DFT results

Within HSE06 on r2SCAN geometries, bulk AlN (P63mc) in which oxygen occupies 2.78% of the nitrogen positions (impurity density 1.3×10²¹ cm⁻³) (periodic array of neutral dopants, at the undoped r2SCAN lattice, no spin-orbit coupling) (remark: not checked against measurements) is found to have a number of free electrons per dopant atom of 1 and a computed bandgap of the undoped material of 5.582 eV.
bulk GaN (P63mc) in which zirconium occupies 2.78% of the gallium positions (impurity density 1.2×10²¹ cm⁻³) (periodic array of neutral dopants, at the undoped r2SCAN lattice, no spin-orbit coupling) was studied in LAK on r2SCAN geometries (remark: not checked against measurements), where its number of free electrons per dopant atom equals 1.
BP (F-43m) with Se on 1.56% of the P sites (6.7×10²⁰ cm⁻³) (periodic array of neutral dopants, at the undoped r2SCAN lattice, no spin-orbit coupling) was studied in r²SCAN (remark: not checked against measurements), where its number of free electrons per dopant atom equals 1.
Within HSE06 on r2SCAN geometries, InAlP2 (P-4m2) with S on 6.25% of the P sites (1.4×10²¹ cm⁻³) (ordered alloy, periodic array of neutral dopants, at the undoped r2SCAN lattice, no spin-orbit coupling) (remark: not checked against measurements) is found to have a number of free electrons per dopant atom of 1 and a computed bandgap of the undoped material of 2.266 eV.
Within r²SCAN, anatase TiO2 (I41/amd) with Cl on 3.12% of the O sites (1.8×10²¹ cm⁻³) (periodic array of neutral dopants, at the undoped r2SCAN lattice, site symmetry m, no spin-orbit coupling) (remark: not checked against measurements) is found to have a number of free electrons per dopant atom of 1.
Within TASK on r2SCAN geometries, InAlP2 (P-4m2) with S on 1.56% of the P sites (3.4×10²⁰ cm⁻³) (ordered alloy, periodic array of neutral dopants, at the undoped r2SCAN lattice, no spin-orbit coupling) (remark: not checked against measurements) is found to have a number of free electrons per dopant atom of 1.
CdSe:I (wurtzite, P63mc) with I_Se on 6.25% of the Se sublattice, 1.1×10²¹ cm⁻³ (periodic array of neutral dopants, at the undoped r2SCAN+rVV10 lattice, no spin-orbit coupling) was studied in LAK on r2SCAN geometries (remark: not checked against measurements), where its number of free electrons per dopant atom equals 1.
Within HSE06 on r2SCAN geometries, cubic BN (F-43m) with Si on 3.12% of the B sites (2.7×10²¹ cm⁻³) (periodic array of neutral dopants, at the undoped r2SCAN lattice, no spin-orbit coupling) (remark: not checked against measurements) is found to have a number of free electrons per dopant atom of 1 and a computed bandgap of the undoped material of 5.785 eV.
Within r²SCAN, Si-doped MgZnO2 (Pmc2₁) with 3.12% of the Zn sites replaced by Si (6.6×10²⁰ cm⁻³) (ordered alloy, periodic array of neutral dopants, at the undoped r2SCAN lattice, no spin-orbit coupling) (remark: not checked against measurements) is found to have a number of free electrons per dopant atom of 2.
cubic BN (F-43m) with O on 3.12% of the N sites (2.7×10²¹ cm⁻³) (periodic array of neutral dopants, at the undoped r2SCAN lattice, no spin-orbit coupling) was studied in LAK on r2SCAN geometries (remark: not checked against measurements), where its number of free electrons per dopant atom equals 1.
MgZnO2 (Pmc21) with Ga on 12.5% of the Zn sites (2.6×10²¹ cm⁻³) (ordered alloy, periodic array of neutral dopants, at the undoped r2SCAN lattice, no spin-orbit coupling) was studied in HSE06 on r2SCAN geometries (remark: not checked against measurements), where its number of free electrons per dopant atom equals 1 and its computed bandgap of the undoped material equals 3.845 eV.
ZnO (P63mc) with Ge on 2.08% of the Zn sites (8.8×10²⁰ cm⁻³) (periodic array of neutral dopants, at the undoped r2SCAN lattice, site symmetry 3m, no spin-orbit coupling) was studied in TASK on r2SCAN geometries (remark: not checked against measurements), where its number of free electrons per dopant atom equals 2.
cubic SrTiO3 (Pm-3m) with Sb on 6.25% of the Ti sites (1.0×10²¹ cm⁻³) (periodic array of neutral dopants, at the undoped r2SCAN lattice, no spin-orbit coupling) was studied in r²SCAN (remark: not checked against measurements; forms that distort the whole host were lower), where its number of free electrons per dopant atom equals 1.
Within TASK on r2SCAN geometries, BAs:Ge (F-43m, N_Ge = 5.7×10²⁰ cm⁻³, 1.56% of B sites) (periodic array of neutral dopants, at the undoped r2SCAN lattice, no spin-orbit coupling) (remark: not checked against measurements) is found to have a number of free electrons per dopant atom of 1.
Within LAK on r2SCAN geometries, α-Ga2O3 (R-3c) with Sn on 3.12% of the Ga sites (1.3×10²¹ cm⁻³) (periodic array of neutral dopants, at the undoped r2SCAN lattice, no spin-orbit coupling) (remark: not checked against measurements) is found to have a number of free electrons per dopant atom of 1.
Within TASK on r2SCAN geometries, bromine-doped cubic ZnS (space group F-43m), 1.56% S-site substitution, 4.0×10²⁰ cm⁻³ (periodic array of neutral dopants, at the undoped r2SCAN lattice, no spin-orbit coupling) (remark: not checked against measurements) is found to have a number of free electrons per dopant atom of 1.